Computed values

## monoclinic ZrO2 (space group P21/c), Sr on Zr's site next to Ta on Zr's site, charge 0, spin 1/2, about C1 symmetry, nucleus: Zr with 7 O at 1.98 to 2.47 Å, 2.1 Å from the atom with the most spin
HSE06 results
remark: this charge is never the stable one; the isotropic part lacks core polarization
anisotropic component (A∥ − A_iso)/2 of the ⁹¹Zr hyperfine tensor: -0.93 MHz

## HfZrO4 (space group Pc), N on O's site next to Sc on Hf's site, polar orthorhombic phase, Hf and Zr in alternate (001) planes, charge +1, spin 1/2, on the O site with 2 Hf and 1 Zr at a mean 2.11 Å, about C1 symmetry, nucleus: Zr with 7 O at 2.04 to 2.44 Å, 3.25 Å from the atom with the most spin
PBEsol on HSE06 geometries results
remark: the isotropic part lacks core polarization
anisotropic component (A∥ − A_iso)/2 of the ⁹¹Zr hyperfine tensor: -2.59 MHz